Calculated properties

Fe5Sn (space group P-3m1), (0001) in-plane biaxial strain of -4.5% by DFT (r2SCAN) → atomic volume 12.5 A^3/atom